First-principles data

- MgPb₃S₂Se₂ (11-20) surface (#160), 10.3 Å thick film: r²SCAN ionization potential 4.73 eV
- GaAl2P3 (P31m), (10-10) surface, 17.3 Å film: SCAN+rVV10 (remark: doubtful: it includes the strain energy of another functional's geometry) γ_surf 0.99 J/m2
- MoCo₈ (#139): GGA-PBEsol elastic tensor component C13 204.8 GPa, elastic tensor component C33 350.2 GPa, elastic tensor component C44 175.4 GPa, largest on-site spin moment 1.287 μ_B, ν_VRH 0.289, polycrystalline P-wave velocity 6.506 km s⁻¹
- Na₃Sr₃Sb₂Bi, (10-10)-oriented slab, roughly 14 angstroms thick, using the ordered phase's crystallographic axes, outermost strontium atoms replaced by barium: HSE06 calculated band gap 0.88 eV
- VMnFeCo (#216): GGA-PBEsol (remark: doubtful) DOS near EF (about ±0.2 eV) 0.442 states/eV per atom, average electron speed at the Fermi level 2.623 10⁵ m/s, spin polarization around the Fermi energy -36.01 %, largest on-site spin moment 2.162 μ_B
- CoPd₃ (11-20) surface (#166), 4.0 Å thick film: GGA-PBEsol γ_surf 2.07 J/m2
- SrAgBi (110) surface (#216), 7.5 Å thick film: GGA-PBEsol γ_surf 0.63 J/m2
- TaAl (#141), germanium dopant on an aluminum site, 1 of 18 replaced: HSE06 substitutional energy 0.18 eV
- Ga₅Al₂As₃Sb₄ (#44), neutral gallium-on-antimony antisite (next to 2 Al and 2 Ga), 28-atom cell, chemical potentials of the pure elements: r²SCAN (remark: doubtful) defect formation energy 1.60 eV
- InGa4P2Sb3 (R3m), (11-20) surface, 4.2 Å film: LDA calculated band gap 1.29 eV
- SrZn2In (R3m), neutral B interstitial, 32-atom cell: r²SCAN maximum displacement of a host atom from its unrelaxed position 1.431 Å
- MgLa₃O (#221), neutral oxygen vacancy, 40 atoms/cell: LDA DOS near EF (about ±0.4 eV) 0.901 states/eV per atom
- ZnS (#156): DD-RSH-CAM calculated max. energy gap near EF 4.089 eV, calculated HOMO-LUMO energy gap ΔEHL 4.089 eV [expt.: ZnS (sphalerite, F-43m): band gap 3.6 eV (at Γ)]
- FePt4Pd4 (I4/mmm), (110) surface, 11.6 Å film: r²SCAN calculated band gap 0.00 eV
- Mg₅Rh₆Sn (#12): r²SCAN cell length a 4.399 Å, unit-cell edge length b 13.18 Å, lattice parameter c 6.211 Å
- Mg2NiAg (Fm-3m), (110) surface, 6.7 Å film: r²SCAN calculated band gap 0.00 eV
- Ca3Bi3As2PSeS2 (P1): WC (remark: doubtful: it includes the strain energy of another functional's geometry) mixing enthalpy with respect to Cm Ca₃Bi₃As₂PS₃ and Cm Ca₃Bi₃As₂PSe₃ 2.507 meV per atom
- Au₅CuSn₆ (#162): HSE06 DOS near EF (about ±0.4 eV) 0.309 states/eV per atom
- Hg3Zn3SeTe5 (Pm), Au substituting for Hg (site 3 of 3), 1 in 6: r²SCAN cell length a 6.263 Å, unit-cell edge length b 4.387 Å, lattice parameter c 13.24 Å, average nearest-neighbor distance at the 4-coordinate dopant site 2.717 Å, per-atom volume change ΔV/V0 -1.470 %
- Pt3Te2 (R32), (10-11) surface, 14.1 Å film: GGA-PBEsol γ_surf 0.71 J/m2
- IrAl₃ (0001) surface (#194), 7.7 Å thick film: rMS-RPBEl DOS near EF (about ±0.2 eV) 0.658 states/eV per atom
- Co₃Al (#225), copper dopant on a cobalt site (next to 4 Al and 4 Co), 1 of 24 replaced: r²SCAN cell length a 5.664 Å, average nearest-neighbor distance at the 8-coordinate dopant site 2.482 Å, per-atom volume change ΔV/V0 0.483 %
- Hf₃SnS₄Se₂Te₂ (#8): LDA DOS near EF (about ±0.4 eV) 0.218 states/eV per atom
- PtSn2V2Se10 (Cm): rVV10 (remark: doubtful) ΔEf -0.39 eV atom⁻¹